the RPA on formation and cohesion (on r²SCAN's orbitals) run on cubic FeMn2Si [F-43m] finished: cohesive energy by the RPA = 3.64 eV per atom